monoclinic zirconia [P21/c, #14], oxygen-silicon pair (O_{i}–Si_{Zr}), charge +1, spin 1/2, about C1 symmetry, nucleus: Zr with 8 O at 2.04 to 2.71 Å, 2.71 Å from the atom with the most spin by DFT-HSE06 => quadrupolar coupling constant of ⁹¹Zr -59.5 MHz, asymmetry parameter η 0.36, atomic spin population (Voronoi partitioning) -0.003 electrons, s-orbital spin population in the atom's PAW sphere -0.001 electrons, d-projected spin magnetization within the atom's PAW sphere -0.003 electrons
indium zinc oxide (amorphous, 5 In per 1 Zn), In atom (bonded to 5 O; 2.65 Å from the defect) at interstitial H (charge +1; as a hydroxyl; nearest metals Zn at 2.4 Å, In at 2.6 Å, In at 2.7 Å, In at 2.8 Å and Zn at 2.8 Å) by DFT-r2SCAN (remark: not checked against measurements; a learned potential made the glass; without the cell's charged background, about 0.2 eV higher per unit of positive charge; with the core hole its sign may differ) => initial-state indium 1s core-electron binding energy minus its mean value in the film without defects 0.35 eV, ΔEB(In 1s, initial state) with respect to the same site in the defect-free cell -0.02 eV
interstitial copper at the (11-21) twin boundary in TaN (WC structure type), one segregated atom for every 0.66 nm² of boundary by DFT-PBEsol (remark: not checked against measurements) => energy of the solute at its most stable segregation site minus that at an interstitial site in bulk TaN -3.69 eV
magnesium aluminate spinel, titanium interstitial (Ti_{i}) by DFT-r2SCAN => Bader charge of the Ti atom in charge state +4 2.32 e, Bader charge of the Ti atom in charge state +3 1.97 e, Bader charge of the Ti atom in charge state +2 1.49 e, Bader charge of the Ti atom in charge state +1 0.90 e, Bader charge of the Ti atom in charge state 0 0.38 e